Calculations on a Ga atom (bonded to 4 O; 3.08 Å from the defect) at interstitial H (charge -1; as a hydroxyl; nearest metals Zn at 2.4 Å, Zn at 2.4 Å, Ga at 2.6 Å, In at 2.7 Å and Ga at 3.0 Å) in In-Ga-Zn oxide (amorphous, 1:3:6 metal atomic ratio) with LAK on r²SCAN geometries (remark: such values missed their lab check; a learned potential made the glass; metals trap two of the electrons, and in HSE06 such forms are almost never as stable as charge +1; includes a lasting rearrangement of the glass; the sign means little, as η is near 1) yield a ⁷¹Ga NMR quadrupolar coupling parameter C_Q of 16.3 MHz.

With r2SCAN, we obtain for a Ga atom (bonded to 4 O; 3.86 Å from the defect) (the higher in coupling of 2 such) at an O vacancy with one H 3.0 Å away (charge -1; as H on metal; the missing O was bonded to 1 In and 2 Zn; the metals nearest to the vacant site are In at 1.5 Å, Zn at 1.7 Å, Zn at 2.6 Å, Ga at 3.1 Å and Zn at 3.1 Å) in In-Ga-Zn oxide (amorphous, 1:1:4 metal atomic ratio) (remark: such values missed their lab check; a learned potential made the glass; metals trap two of the electrons, and in HSE06 such forms are almost never as stable as charge +1) a ⁷¹Ga NMR quadrupolar coupling parameter C_Q of -14.8 MHz and an electric field gradient asymmetry parameter of 0.42.

With r2SCAN, we obtain for a Ga atom (with a share of the trapped electrons; neighbours O at 1.83, 1.83 and 2.00 Å; nearest metal Ga at 2.42 Å; 1.48 Å from the defect) at an O vacancy with one H 3.6 Å away (charge -1; as H on metal; the missing O was bonded to 2 Ga and 1 Zn; the metals nearest to the vacant site are Ga at 1.5 Å, Ga at 1.6 Å, Zn at 2.1 Å, Ga at 3.2 Å and Ga at 3.2 Å) in amorphous Ga-Zn oxide (Ga:Zn = 2:1) (remark: such values missed their lab check; a learned potential made the glass; metals trap two of the electrons; includes a lasting rearrangement of the glass) a ⁷¹Ga NMR quadrupolar coupling parameter C_Q of 26.6 MHz and an electric field gradient asymmetry parameter of 0.81.

Calculations on a Ga atom (bonded to 4 O; to 5 O without the defect; 3.83 Å from the defect) at interstitial H (charge -1; as a hydroxyl; nearest metals Ga at 2.3 Å, Ga at 2.5 Å, Ga at 2.6 Å, Ga at 2.7 Å and Ga at 2.7 Å) in amorphous InGaO_x (In/Ga = 1/5) with r2SCAN (remark: such values missed their lab check; a learned potential made the glass; metals trap two of the electrons, and in HSE06 such forms are almost never as stable as charge +1; includes a lasting rearrangement of the glass) yield a ⁷¹Ga NMR quadrupolar coupling parameter C_Q of -23.2 MHz and an electric field gradient asymmetry parameter of 0.86.

With r²SCAN with semicore states, we obtain for a Ga atom (bonded to 4 O at 1.83 to 1.91 Å) (the higher in coupling of 2 such) in am-Ga2O3 (defect-free, melt-quenched sample 6) (remark: such values missed their lab check; a learned potential made the glass) a ⁷¹Ga NMR quadrupolar coupling parameter C_Q of 29.2 MHz.

Calculations on a Ga atom (bonded to 4 O; 3.96 Å from the defect) at interstitial H (charge -1; as a hydroxyl; nearest metals Zn at 2.3 Å, Zn at 2.4 Å, Zn at 2.6 Å, Ga at 2.8 Å and Ga at 3.5 Å) in In-Ga-Zn oxide (amorphous, 1:2:1 metal atomic ratio) with LAK on r²SCAN geometries (remark: such values missed their lab check; a learned potential made the glass; metals trap two of the electrons, and in HSE06 such forms are almost never as stable as charge +1; includes a lasting rearrangement of the glass) yield a ⁷¹Ga NMR quadrupolar coupling parameter C_Q of 24.3 MHz.

Calculations on a Ga atom (neighbours O at 1.85, 1.87 and 1.91 Å; H at 1.55 Å; nearest metal Ga at 3.09 Å; 1.55 Å from the defect) at interstitial H (charge -1; as H on metal; nearest metals Ga at 1.6 Å, Ga at 2.5 Å, Zn at 2.7 Å, Ga at 2.8 Å and Zn at 3.0 Å) in amorphous Ga-Zn oxide (Ga:Zn = 1:1) with HSE06 on r²SCAN geometries (remark: such values missed their lab check; a learned potential made the glass; usually not the lowest form at this charge; includes a lasting rearrangement of the glass) yield a ⁷¹Ga NMR quadrupolar coupling parameter C_Q of -23.7 MHz and an electric field gradient asymmetry parameter of 0.27.

With HSE06 on r²SCAN geometries, we obtain for a Ga atom (bonded to 4 O; 2.75 Å from the defect) (the higher in coupling of 2 such) at interstitial H (charge -1; as a hydroxyl; nearest metals Zn at 2.2 Å, Ga at 2.6 Å, Ga at 2.7 Å, Ga at 2.8 Å and Ga at 2.9 Å) in amorphous GaZnO_x (Ga/Zn = 5/1) (remark: such values missed their lab check; a learned potential made the glass; metals trap two of the electrons; includes a lasting rearrangement of the glass) a ⁷¹Ga NMR quadrupolar coupling parameter C_Q of 19.2 MHz.

With r2SCAN, we obtain for a Ga atom (bonded to 4 O; to 5 O without the defect; 2.42 Å from the defect) at an O vacancy (charge +2; the missing O was bonded to 3 In and 1 Ga; nearest metals In at 2.3 Å, Ga at 2.4 Å, In at 2.5 Å, In at 3.2 Å and Ga at 3.5 Å) in amorphous InGaO_x (In/Ga = 2/1) (remark: such values missed their lab check; a learned potential made the glass) a ⁷¹Ga NMR quadrupolar coupling parameter C_Q of 20.1 MHz and an electric field gradient asymmetry parameter of 0.76.

Calculations on a Ga atom (bonded to 4 O; 2.57 Å from the defect) at an O vacancy holding two H (charge +2; as one H on metal and a hydroxyl; the missing O was bonded to 1 Ga and 3 Zn; nearest metals Ga at 1.7 Å, Zn at 2.3 Å, Zn at 2.8 Å, Zn at 3.0 Å and Zn at 3.4 Å) in amorphous Ga-Zn oxide (Ga:Zn = 1:2) with r2SCAN (remark: such values missed their lab check; a learned potential made the glass) yield a ⁷¹Ga NMR quadrupolar coupling parameter C_Q of 31.4 MHz and an electric field gradient asymmetry parameter of 0.49.

With HSE06 on r²SCAN geometries, we obtain for a Ga atom (bonded to 5 O; 3.98 Å from the defect) at an O vacancy with one H 2.9 Å away (charge -1; as H on metal; the missing O was bonded to 1 In and 2 Ga; the metals nearest to the vacant site are Ga at 1.4 Å, Ga at 1.6 Å, In at 2.2 Å, Ga at 2.8 Å and Ga at 3.5 Å) in In-Ga-Zn oxide (amorphous, 2:3:1 metal atomic ratio) (remark: such values missed their lab check; a learned potential made the glass; metals trap two of the electrons, and in HSE06 such forms are almost never as stable as charge +1; the sign means little, as η is near 1) a ⁷¹Ga NMR quadrupolar coupling parameter C_Q of -2.6 MHz.

With HSE06 on r²SCAN geometries, we obtain for a Ga atom (bonded to 5 O; 3.73 Å from the defect) at interstitial H (charge -1; as a hydroxyl; nearest metals Zn at 2.4 Å, In at 2.7 Å, In at 3.1 Å, Ga at 3.1 Å and Ga at 3.2 Å) in In-Ga-Zn oxide (amorphous, 4:1:1 metal atomic ratio) (remark: such values missed their lab check; a learned potential made the glass; it may ionize in a larger cell; metals trap two of the electrons, and in HSE06 such forms are almost never as stable as charge +1; includes a lasting rearrangement of the glass) a ⁷¹Ga NMR quadrupolar coupling parameter C_Q of -18.6 MHz.